Calculated properties

amorphous SiO<sub>2</sub> slab bearing 4.1 OH per square nanometer of surface, band of the antisymmetric Hf-Cl stretch of Cl bonded to Hf (one mode per cell) at the reacting site after the step O-H* + HfCl4 → O-HfCl3* + HCl, 1.5 nm² cell / rev-vdW-DF2 (remark: not checked against measurements; one small patch, and a learned potential made the glass; the product may have lower forms; less sure, as it couples to atoms that were held) / infrared intensity (per cell, field normal to the surface) 2.1 km/mol
formation of H<sub>3</sub>PO<sub>4</sub> and Si(OH)<sub>3</sub>(OOH) from Si(OH)<sub>3</sub>(OP(O)(OH)<sub>2</sub>) and H<sub>2</sub>O<sub>2</sub> in aqueous solution, undissociated molecules at 1 mol/L in pure water, no explicit solvent / r2SCAN-D4/SMD//B3LYP-D4 (remark: checked against only a few measurements) / Gibbs energy of reaction at 25 °C 13.4 kJ/mol
diamond cubic Si, Au-Bi pair (Au<sub>Si</sub>–Bi<sub>Si</sub>), net spin 3 μB at charge +1 and 2 μB at charge 0, in a metastable form at charge 0 / DD-r2SCAN (remark: the spin is unsure; such barriers missed their lab check, and real ones can be far lower) / Marcus capture barrier (electron capture at charge +1) 1.90 eV / classical capture barrier from the configuration-coordinate curves (hole capture at charge 0) 0.07 eV / Marcus capture barrier (hole capture at charge 0) 0.06 eV
reaction MoHCp(CO)3* → MoHCp(CO)2* + CO* on Mo(110) precovered with 9.1 CO per nm², 1.75 nm² cell / harmonic transition-state theory on optB88-vdW//rev-vdW-DF2 (remark: the same calculation in rev-vdW-DF2 missed its lab check on clean surfaces' barriers; the saddle has no imaginary mode on a rigid slab; any barrier to entering the layer is left out; may be too fast, as any rise to the separated fragments isn't counted) / log10 of the reaction probability per collision from the gas (300 °C, if the layer doesn't block it) 0.0
the aqueous cleavage of the Si-N bond of Si(NH2)(OH)2-N(SiH3)2 (a cluster model of silicon nitride) by F⁻ with NH4⁺, 3 further explicit waters, etchant at 1 mol/L, its parts already together, associative path / ωB97M-V/SMD//B3LYP-D4 (remark: this method missed its lab check) / Gibbs energy of the reactant complex relative to the separated reactants (25 °C) 23.7 kJ/mol / Gibbs energy of the first transition state relative to the separated reactants (Si-F forms and H transfer, 25 °C) 48.9 kJ/mol / Gibbs energy of the first intermediate relative to the separated reactants (adduct, 25 °C) -0.8 kJ/mol / Gibbs energy of the second transition state relative to the separated reactants (Si-O forms and H transfer, 25 °C) 38.5 kJ/mol / Gibbs energy of the second intermediate relative to the separated reactants (adduct, 25 °C) 13.5 kJ/mol / Gibbs energy of the third transition state relative to the separated reactants (H transfer, 25 °C) 33.4 kJ/mol
V [Im-3m], F interstitial defect (F<sub>i</sub>), under 1 bar each of HF and H2, if no compound forms / r²SCAN (remark: not checked against measurements; run without spin, though r2SCAN would give the crystal moments) / log10 of the solubility in F atoms per host atom (100 °C) -7.8 / log10 of the solubility in F atoms per host atom (400 °C) -6.2 / log10 of the solubility in F atoms per host atom (800 °C) -5.4
amorphous In-Ga-Zn-O (In:Ga:Zn = 1:1:2), In atom (neighbours O at 2.06, 2.12, 2.14 and 2.37 Å; nearest metal Zn at 2.80 Å; 1.93 Å from the defect) with the most spin in its sphere at an O vacancy with one H 3.1 Å away (charge 0; as H on metal; the missing O was bonded to 2 Ga and 1 Zn; the metals nearest to the vacant site are In at 1.9 Å, Zn at 2.2 Å, Ga at 2.7 Å, In at 3.0 Å and Ga at 3.1 Å) / LAK on r2SCAN geometries (remark: a learned potential made the glass; it may ionize in a larger cell; this form is never the stable one in HSE06) / net s spin on the atom (in its PAW sphere) 0.135 electrons / net p spin on the atom (in its PAW sphere) 0.081 electrons / net d spin on the atom (in its PAW sphere) 0.004 electrons
Cu [Fm-3m], (100) cleavage through a layer of substitutional Ag on Cu sites, 3.92 Ag per nm² or 1 per 4 primitive cells of the plane, neutral cell, cut between atomic planes 1.79 Å apart / RPBE on rescaled r2SCAN geometries (remark: not checked against measurements) / change in the rigid work of separation per Ag atom (from the pure crystal's) -0.43 eV / peak traction (in rigid separation, estimated at r2SCAN's peak opening) 16.7 GPa / relative change in the peak traction (from the pure crystal's, estimated at r2SCAN's peak opening) -8.7 %
gas-phase dissociation MgCp(NHtBu)⁺ → MgCp⁺ + NHtBu / ωB97M-V//ωB97X-D3(BJ) (remark: not checked against measurements) / dissociation energy at 0 K 2.65 eV
tetragonal (P42/nmc) HfO2 with La on 6.25% of the cation sites and compensating vacancies on 1.56% of the O sites, with the dopants filling adjacent cation planes in turn, normal to the polar phase's c axis, stress-free, Hf30La2O63 cell / r2SCAN+rVV10 (remark: the tetragonal cell is distorted, and is tetragonal only on average) / density 10.268 g/cm³ / effective polar phonon frequency 250 cm-1
4H-SiC [P6<sub>3</sub>mc], Be substitutional on C (Be<sub>C</sub>), 4H polytype, charge -1, C1 but nearly C3v symmetry / r²SCAN / mean distance from Be to 4 Si neighbours (for the defect's Be) 1.989 Å / net spin moment 1 μB
amorphous In-Ga-Zn-O (In:Ga:Zn = 3:2:1), Ga atom (bonded to 4 O; 2.77 Å from the defect) at interstitial H (charge -1; as a hydroxyl; nearest metals In at 2.6 Å, Zn at 2.6 Å, In at 2.7 Å, Ga at 2.8 Å and Ga at 3.0 Å) / HSE06 on r2SCAN geometries (remark: such values missed their lab check; a learned potential made the glass; it may ionize in a larger cell; metals trap two of the electrons, and in HSE06 such forms are almost never as stable as charge +1) / quadrupole coupling C_Q of ⁷¹Ga -18.1 MHz
amorphous Ga2O3, reaction Ga-O + H2 → Ga-H + H-O of one molecule with one Ga-O bond, at one 1.87 Å bond picked as typical, with the attacked Ga bonded to 4 O, and the leaving O to 3 Ga at angles of 111° and 121° to the bond, in the product / r2SCAN+rVV10 (remark: a learned potential made the glass; other bonds change too; reducing the cations instead may be far more favourable) / Bader charge of the attacked Ga 1.86 e / Bader charge of the leaving O -1.32 e / Bader charge of the molecule's attacking H -0.48 e / Bader charge of the transferred H 0.64 e
bare GaAs(110), reaction H2O(g) → OH* + H* (dissociative adsorption; OH goes to the Ga atom and H to the As atom) at two bonded surface atoms (bare Ga and bare As), 1.35 nm² cell / rev-vdW-DF2//r2SCAN+rVV10 (remark: r2SCAN+rVV10 missed its lab check on barriers) / activation barrier (from the adsorbed state) 1.44 eV / transition-state energy (relative to the separated reactants) 0.65 eV / reverse barrier 0.56 eV
m-HfO<sub>2</sub>(-111) bearing 2.3 nm⁻² terminal and 2.3 nm⁻² bridging OH, then with Br substituted for OH at 3.1 nm⁻², recoil ejection of HfBr from the surface, kick along the outward normal to the group HfBr as a whole with ligands that it shared with its neighbours, which has 5 Hf-O, 1 Hf-Br and 1 Br-Hf bonds to the surface and whose Hf lies 2.05 Å below the highest atom, 1.31 nm² cell at 0 K / r²SCAN (remark: not checked against measurements) / frozen-atom removal energy (to take neutral HfBr far away with every atom frozen) 21.05 eV
WS<sub>2</sub> [P6<sub>3</sub>/mmc], 2H polytype, in tension along [2-1-10], other stresses relaxed / r2SCAN+rVV10 / volume change (at 15% tensile strain) 6.9 %
amorphous In-Ga-Zn-O (In:Ga:Zn = 1:3:6), O atom (bonded to 1 In, 1 Ga and 1 Zn; 3.24 Å from the defect) at interstitial H (charge -1; as a hydroxyl; nearest metals Zn at 2.6 Å, Zn at 2.7 Å, Zn at 2.9 Å, Ga at 3.0 Å and In at 3.2 Å) / LAK on r2SCAN geometries (remark: such values missed their lab check; a learned potential made the glass; it may ionize in a larger cell; metals trap two of the electrons, and in HSE06 such forms are almost never as stable as charge +1) / quadrupole coupling C_Q of ¹⁷O 4.65 MHz
reaction Ir(C2H4)2(Cp)* → Ir(cyclo[CCHCHCHCH])(C2H4)2* + H* on Ir(111) precovered with 5.6 NH per nm², 1.61 nm² cell / RPBE//rev-vdW-DF2 (remark: the layer rearranges into a lower form than its reference; counts from the reactant's rearranged layer; the search may have missed a lower arrangement of the layer; the reactant is unbound in this method, so this means little) / activation barrier from the adsorbed reactant 1.30 eV
clean Ge(111) 2×2 surface with Ge adatoms, reaction SiH3Cl(g) → SiH3* + Cl* (dissociative adsorption; SiH3 goes to the Ge rest atom and Cl to the Ge adatom) at an adatom and the nearest rest atom (bare Ge and bare Ge), 1.66 nm² cell / rev-vdW-DF2//r2SCAN+rVV10 (remark: r2SCAN+rVV10 missed its lab check on barriers) / activation barrier (from the adsorbed state) 0.40 eV / transition-state energy (relative to the separated reactants) 0.08 eV / reverse barrier 0.84 eV / overall barrier (largest rise from any state to a later one) 0.40 eV
hydroxylated m-ZrO<sub>2</sub>(001) (7.5 μ-OH per nm²), band of the bend of OH bonded to two Zr (mixed with the antisymmetric Zr-O stretch of OH bonded to two Zr; the 3rd highest in wavenumber of 4 such; 4 modes per cell), 1.1 nm² cell / HSE06-D3(BJ) (remark: such values missed their lab check in r2SCAN+rVV10; less sure, as it couples to atoms that were held) / harmonic wavenumber (intensity-weighted mean) 588 cm-1
atomic Zn adsorbed on Ru(0001) precovered with 15.7 Zn per nm², 1.59 nm² cell / r2SCAN+rVV10//rev-vdW-DF2 (remark: the same calculation in rev-vdW-DF2 missed its lab check on clean surfaces) / adsorption energy (negative if bound) -0.95 eV
elementary step SiHCl<sub>3</sub>* → SiCl<sub>3</sub>* + H* on NiSi(111) (Ni/Si termination, PF<sub>3</sub> precoverage 2.6 nm⁻²), 1.16 nm² cell / r2SCAN+rVV10//rev-vdW-DF2 (remark: the same calculation in rev-vdW-DF2 missed its lab check on clean surfaces' barriers) / activation barrier from the adsorbed reactant 0.81 eV / energy of the transition state relative to the gas-phase reactant 0.41 eV / energy of the transition state less that on the clean surface, both relative to the gas 0.56 eV
the aqueous cleavage of the Ge-O bond of Ge(OH)3-OSiH3 (a cluster model of SiGe's oxide) by water, 1 further explicit water, in pure water, associative path / ωB97M-V/C-PCM//B3LYP-D4 (remark: this method missed its lab check; the change with temperature is unreliable) / log10 of the Eyring rate per bond in s⁻¹ (80 °C, in pure water) -0.3 / log10 of the Eyring rate per bond in s⁻¹ (160 °C, in pure water) 0.4
Ru(acac)(CO) adsorbed on Al/Ru-terminated RuAl(110), acac: acetylacetonate / r2SCAN+rVV10//rev-vdW-DF2 (remark: the same calculation in rev-vdW-DF2 missed its lab check; the slab's lower magnetic state isn't used) / formation energy (against Ru(s), CH4(g), H2O(g) and H2(g)) 6.07 eV